compound & symmetry & functional & remark & energy of mixing ΔE$_{mix}$ (reference states: NbAu and VAu, both in space group P4/mmm) [meV atom⁻¹] \\
\hline
tetragonal Au$_{4}$V$_{3}$Nb & I4/mmm, tetragonal & PBEsol+SOC & doubtful: it includes the strain energy of another functional's geometry & 51.52 \\
NbVAu2 & P4/mmm & PBEsol+SOC & doubtful: it includes the strain energy of another functional's geometry & 14.44 \\